Simulation summary

Calculations on S bound to the Si vacancy in Si3 Ti5 (space group P63/mcm) (S next to 9 Ti and 2 Si, including the vacancy's formation, S taken from H2S with release of H2, removed Si referred to the pure element) with r2SCAN+rVV10 on rescaled r2SCAN geometries (remark: not checked against measurements) yield a solution energy E_sol excluding zero-point energy of -0.82 eV and an energy of dissolution (r2SCAN ZPVE included) of -0.91 eV.